DFT results

Compound; Symmetry; Case; Theory; Remark; Isotropic ¹⁷⁷Hf hyperfine coupling a [MHz]; Axial ¹⁷⁷Hf hyperfine coupling b (A∥ = a + 2b) [MHz]
orthorhombic HfO2 (hafnium(IV) oxide); Pca21, orthorhombic; (F_O + Sr_Hf) complex, charge 0, spin 1/2, on the O site with 3 Hf at a mean 2.10 Å, about C1 symmetry, nucleus: Hf with 7 O at 2.03 to 2.27 Å, 3.99 Å from the atom with the most spin; HSE; "this charge is never the stable one; the electron may be partly the host's own; the isotropic part lacks core polarization"; 18.0; 4.81